Formula; Space group; System; Theory; Remark; Result
4H-carborundum; -; defect pair of interstitial fluorine and a boron-for-silicon substitution, 4H polytype, charge 0, Cs symmetry, atom: the defect's B, with 1 F and 3 C as neighbours; r²SCAN; the structure may be metastable in r2SCAN; "on-site force constant (stiffest axis, with all other atoms held) 21.5 eV/Å²; on-site force constant (middle axis, with all other atoms held) 19.5 eV/Å²; on-site force constant (softest axis, with all other atoms held) 16.1 eV/Å²"
dried non-crystalline SiO2 featuring exposed, strained Si sites and free OH groups at an areal density of 1.4 nm⁻²; -; reaction RuO4 → RuO4* (with its Ru=O added across a bond of the surface's Si, which opens), at a gas pressure of 10 Pa, in a 1.45 nm² simulation cell; transition-state theory on r²SCAN+rVV10; "this method missed its lab check on sticking probabilities; no saddle was found; one patch of a glass that a learned potential made; the slab has a lower form"; log10 of the forward rate per site in s⁻¹, ignoring the reverse reaction (250 °C) 4.3
ZnInGaO4; R3m; As on Zn's site, ordered model, charge +1, no free-carrier scattering, 1e20 defects/cm³; HSE06 (partly with r²SCAN force constants) + T-matrix and Boltzmann transport; "the same calculation in r2SCAN missed its lab check on dopants that give free carriers; the defect's scattering is probably a little low; the real, disordered material conducts heat much less well"; "mean phonon-defect scattering rate from the force-constant change alone (0.5 THz) 0.13 ns⁻¹; mean phonon-defect scattering rate from the force-constant change alone (1 THz) 2.9 ns⁻¹; mean phonon-defect scattering rate from the force-constant change alone (1.5 THz) 35 ns⁻¹; mean phonon-defect scattering rate from the force-constant change alone (2 THz) 200 ns⁻¹; mean phonon-defect scattering rate from the force-constant change alone (3 THz) 72 ns⁻¹; mean phonon-defect scattering rate from the force-constant change alone (4 THz) 77 ns⁻¹"
zinc-blende ZnSe; F-43m, #216; phosphorus-for-selenium substitution; r²SCAN; -; Bader charge of the P atom (defect charge -1) -0.91 e
bare Pt(111) slab; -; "reaction Hf(NMe2)4 → C8H23HfN4* + H* (by C-H scission; Hf(NMe2)4 = tetrakis(dimethylamido)hafnium) at a full inhibitor layer of trimethoxy(propyl)silane (bound by Si(nPr)(OMe)3 → SiC6H15O3* + ½ H2; 1.8 per nm²), at a gas pressure of 10 Pa, in a 1.67 nm² simulation cell"; transition-state theory on rev-vdW-DF2//r²SCAN+rVV10; "not checked against measurements; with estimated vibrations"; "Arrhenius activation energy of the reaction from the adsorbed state (250 °C) 0.65 eV; log10 of the rate constant of the reaction from the adsorbed state in s⁻¹ (250 °C) 6.8; log10 of the reverse rate constant in s⁻¹ (250 °C) 2.7; log10 of the reaction probability per collision (250 °C) -9.8"
HfO2(001) (monoclinic, clean surface); -; ordered monolayer of the thiol C10H5F17S (R-SH → RS* + H*, R = 1H,1H,2H,2H-perfluorodecyl, H* on a surface anion), molecular coverage 3.79 nm⁻², 1 per periodic cell; optB88-vdW on rev-vdW-DF2 geometries; "this kind of calculation missed its lab check; such changes were mostly too negative"; change in work function on coating (the step in the vacuum level, with no band bending) 0.37 eV
an SnS-type monolayer of SnS; -; at +4% biaxial strain, in a form with the polar displacement turned along the zigzag axis, on the polar form's lattice; r²SCAN+rVV10; not checked against measurements; energy relative to the polar form 186.12 meV per 4-atom cell
unsupported 6-cation-layer slab model of the (11-20) surface of α-Al2O3 (corundum, R-3c); -; indexed with a = 4.8 Å, b = 4.8 Å, c = 13.0 Å, slab cell relaxed in plane, per-area values normalized to the as-cut area, no adsorbates; r²SCAN+rVV10; not checked against measurements; "mean bond length of O bound to 2 cations (at the surface) 1.72 Å; mean Bader charge of O bound to 2 cations (at the surface) -1.62 e; mean bond length of O bound to 3 cations (at the surface) 1.83 Å; mean Bader charge of O bound to 3 cations (at the surface) -1.65 e; mean bond length of O bound to 4 cations (at the surface) 1.96 Å; mean Bader charge of O bound to 4 cations (at the surface) -1.68 e"
non-crystalline In–Ga–Zn oxide with [In]:[Ga]:[Zn] = 2:1:2; -; "Zn atom (bonded to 4 O; 3.76 Å from the defect) at an O vacancy (charge 0; the missing O was bonded to 2 Ga and 1 Zn; nearest metals Ga at 1.4 Å, Ga at 1.7 Å, Zn at 2.0 Å, Zn at 3.0 Å and In at 3.2 Å)"; HSE06 on r²SCAN geometries; "such values missed their lab check; a learned potential made the glass"; quadrupole coupling C_Q of ⁶⁷Zn -22.8 MHz
gas-phase dissociative ionization e⁻ + SiEt(OMe) → SiEt⁺ + OCH3 + 2 e⁻; -; -; CCSD(T)//ωB97X-D3(BJ); not checked against measurements; thermochemical threshold energy at 0 K 11.56 eV
O-site F in amorphous In-Zn mixed oxide ([In]:[Zn] = 1:1); -; on O site, pre-defect bond distances to Zn/In/In = 1.96/2.02/2.14 Å; HSE06 (relaxed in HSE06); "a learned potential made the glass; not checked against measurements; one site in one model"; "reaction energy of filling the O vacancy (negative if favourable) (from ½F2, charge 0 when empty and +1 when filled, Fermi level at the conduction band minimum) -4.51 eV; reaction energy of filling the O vacancy (negative if favourable) (from ½F2, charge +2 when empty and +1 when filled, Fermi level at the conduction band minimum) -4.33 eV"
gaseous FeOCl2; -; name: dichlorooxoiron; B2GP-PLYP-D3(BJ)//ωB97X-D3(BJ); "not checked against measurements; spin-contaminated"; "vertical ionization energy 10.84 eV; adiabatic ionization energy (the cation is rearranged) 9.53 eV; vertical electron affinity 3.72 eV; adiabatic electron affinity 4.69 eV"
cyclo[CH2CH2CH2CH2CH2] adsorbate on the Si-terminated (110) surface of Mo3Si; -; -; rev-vdW-DF2; this method missed its lab check; "adsorption energy (negative if bound) -0.48 eV; formation energy (against CH4(g) and H2(g)) 2.97 eV"
RhAl(110)/SiO2(0001) coincidence interface (α-quartz, O-terminated), P on Al site; -; substituting on the most compressed Al site, one solute atom per 1.25 nm², matched at 10:6 surface cells, rotated by 0°, SiO2 strained by 0.9% and -1.1%; r²SCAN; "not checked against measurements; an idealized interface, with no sites tried inside the SiO2; the partner has distorted; the solute relaxes over 1 Å off that site"; segregation energy from a substitutional site in bulk RhAl (negative if bound) -0.88 eV
the reaction CH3CCCCH3* + O* → CH3CCCCH2* + OH* on Mo(110); -; -; RPBE//rev-vdW-DF2; -; activation barrier from the separately adsorbed reactants 1.57 eV
clean TiN(100); -; Xe atom (bonded to Ti of the surface) of reacted XeF2 (split into Xe (on Ti) and 2 × F (on Ti)), adsorbate coverage of 0.86 per nm²; r²SCAN ΔSCF on r²SCAN+rVV10 geometries; "not checked against measurements; other products may be lower"; initial-state part of the Xe 3d5/2 shift (relative to Xe bonded to 2 F in gaseous XeF2, after adding the adsorbate-free surface's work function) -3.78 eV